Q: What does r2SCAN+rVV10 give for NaAlSnSe4 in I-4 (spin-restricted)?
A: The crystal density is 3.89 g cm⁻³ and the cohesive energy (E_coh) is 3.55 eV atom⁻¹.

Task: estimate the DFT (r2SCAN) result for Cu3SbTe4 in I-42m.
Answer: crystal density 6.12 g cm⁻³, E_compound − E_competing phases 4 meV per atom, cohesive energy (E_coh) 3.00 eV atom⁻¹ and Fermi-level density of states 0.26 per eV per atom

Q: What does DFT (r2SCAN) give for Cs2ZrTeI4 in P4mm?
A: The crystal density is 4.17 g cm⁻³ and the cohesive energy (E_coh) is 3.22 eV atom⁻¹.

Q: What does DFT (r2SCAN) give for K2AuAs in Cmcm?
A: The crystal density is 4.90 g cm⁻³ and the E_compound − E_competing phases is -56 meV per atom.

Task: estimate the DFT (PBEsol) result for Ac2AsTe in P63/mmc.
Answer: crystal density 7.93 g cm⁻³ and Fermi-level density of states 0.52 per eV per atom

Task: estimate the DFT (r2SCAN) result for Ba3Al2Sn2 in Immm.
Answer: crystal density 4.62 g cm⁻³, E_compound − E_competing phases -12 meV per atom, cohesive energy (E_coh) 3.47 eV atom⁻¹ and Fermi-level density of states 0.35 per eV per atom

Q: What does DFT (PBEsol) give for Na2ZnSiS4 in I-4?
A: The crystal density is 2.56 g cm⁻³.

Q: What does DFT (r2SCAN) give for Nb5B3C in Cmcm?
A: The crystal density is 7.63 g cm⁻³, the E_compound − E_competing phases is 71 meV per atom, the cohesive energy (E_coh) is 7.18 eV atom⁻¹ and the Fermi-level density of states is 0.35 per eV per atom.

Q: What does r2SCAN+U give for Cr5O12 in R-3?
A: The crystal density is 3.02 g cm⁻³ and the E_compound − E_competing phases is -7 meV per atom.

Q: What does DFT (r2SCAN) give for LuRu2Ge2 in I4/mmm?
A: The crystal density is 10.06 g cm⁻³, the E_compound − E_competing phases is -34 meV per atom, the cohesive energy (E_coh) is 5.57 eV atom⁻¹ and the Fermi-level density of states is 0.43 per eV per atom.

Q: What does r2SCAN+rVV10 give for LuGe3 in Cmcm?
A: The crystal density is 8.44 g cm⁻³, the E_compound − E_competing phases is 28 meV per atom, the cohesive energy (E_coh) is 4.63 eV atom⁻¹ and the Fermi-level density of states is 0.27 per eV per atom.

Task: estimate the DFT (PBEsol) result for Mg2Pd5Zn3 in Pmmm.
Answer: crystal density 8.98 g cm⁻³ and Fermi-level density of states 0.22 per eV per atom

Task: estimate the DFT (r2SCAN) result for CdTc2O8 in P-3m1.
Answer: crystal density 3.69 g cm⁻³, E_compound − E_competing phases -132 meV per atom and cohesive energy (E_coh) 4.79 eV atom⁻¹

Task: estimate the r2SCAN+rVV10 result for KSbTe2 in Fdd2.
Answer: crystal density 4.68 g cm⁻³, E_compound − E_competing phases 36 meV per atom and cohesive energy (E_coh) 2.76 eV atom⁻¹

Q: What does DFT (r2SCAN) give for Hf3RuRh2 in P-3m1?
A: The crystal density is 13.64 g cm⁻³, the E_compound − E_competing phases is 65 meV per atom, the cohesive energy (E_coh) is 6.90 eV atom⁻¹ and the Fermi-level density of states is 0.79 per eV per atom.

Q: What does DFT (r2SCAN) give for SrCa2O2(O2) in I4/mmm?
A: The crystal density is 3.90 g cm⁻³ and the cohesive energy (E_coh) is 5.15 eV atom⁻¹.

Measurements on SrMoO4 (tetragonal, I41/a) find a density of 4.701 g/cm³ (298 K).
Task: estimate the r2SCAN+rVV10 result for SrMoO4 in P4/nbm.
Answer: crystal density 4.80 g cm⁻³ and cohesive energy (E_coh) 5.99 eV atom⁻¹

Task: estimate the r2SCAN+rVV10 result for half-Heusler YPdBi.
Answer: crystal density 9.11 g cm⁻³, E_compound − E_competing phases -137 meV per atom and cohesive energy (E_coh) 4.83 eV atom⁻¹

Q: What does DFT (r2SCAN) give for RbZn4As3 in P4/mmm?
A: The crystal density is 5.29 g cm⁻³, the E_compound − E_competing phases is -23 meV per atom and the cohesive energy (E_coh) is 2.30 eV atom⁻¹.

Q: What does DFT (PBEsol) give for La4Sb3 in I4/mmm?
A: The crystal density is 6.64 g cm⁻³ and the Fermi-level density of states is 0.72 per eV per atom.

Q: What does DFT (r2SCAN) give for CaTiOF4 in P21/c?
A: The crystal density is 3.02 g cm⁻³ and the cohesive energy (E_coh) is 5.72 eV atom⁻¹.

Task: estimate the r2SCAN+rVV10 result for Cs3PdF5 in P4/mbm.
Answer: crystal density 5.01 g cm⁻³, E_compound − E_competing phases -13 meV per atom and cohesive energy (E_coh) 3.78 eV atom⁻¹

Task: estimate the DFT (r2SCAN) result for SrHgSbH in P3m1.
Answer: crystal density 7.10 g cm⁻³, E_compound − E_competing phases 44 meV per atom and cohesive energy (E_coh) 2.35 eV atom⁻¹

Q: What does DFT (r2SCAN) give for LiSc4Ru2Al in P4/mmm?
A: The crystal density is 4.73 g cm⁻³, the E_compound − E_competing phases is 14 meV per atom, the cohesive energy (E_coh) is 4.72 eV atom⁻¹ and the Fermi-level density of states is 0.60 per eV per atom.

Q: What does r2SCAN+U give for CuNiF6 in R-3?
A: The crystal density is 4.37 g cm⁻³ and the E_compound − E_competing phases is 21 meV per atom.

Q: What does r2SCAN+rVV10 give for BaMg2CoH8 in P-3m1?
A: The crystal density is 3.47 g cm⁻³, the E_compound − E_competing phases is -9 meV per atom, the cohesive energy (E_coh) is 2.88 eV atom⁻¹ and the Fermi-level density of states is 0.14 per eV per atom.

Task: estimate the r2SCAN+rVV10 result for Cs2Hg3PbBi4 in P4mm.
Answer: crystal density 8.56 g cm⁻³, cohesive energy (E_coh) 1.82 eV atom⁻¹ and Fermi-level density of states 0.615 per eV per atom

Task: estimate the r2SCAN+D4 result for Bi2CdS4 in C2/m.
Answer: crystal density 6.37 g cm⁻³ and E_compound − E_competing phases 1 meV per atom

Q: What does DFT (r2SCAN) give for W2ReAlSi5 in I4mm?
A: The crystal density is 9.90 g cm⁻³, the E_compound − E_competing phases is 14 meV per atom, the cohesive energy (E_coh) is 5.97 eV atom⁻¹ and the Fermi-level density of states is 0.06 per eV per atom.

Task: estimate the DFT (r2SCAN) result for PtSnSe in P213.
Answer: crystal density 10.34 g cm⁻³, E_compound − E_competing phases 7 meV per atom and cohesive energy (E_coh) 4.46 eV atom⁻¹

Experiment gives SeO2 (downeyite, P42/mbc) a density of 4.161 g/cm³ (X-ray).
Q: What does optB86b-vdW give for β-SeO2?
A: The crystal density is 4.31 g cm⁻³ and the E_compound − E_competing phases is -182 meV per atom.

Q: What does DFT (r2SCAN) give for ThMn2AlSi2 in Cmmm?
A: The crystal density is 7.18 g cm⁻³, the E_compound − E_competing phases is 118 meV per atom, the cohesive energy (E_coh) is 4.65 eV atom⁻¹ and the Fermi-level density of states is 0.49 per eV per atom.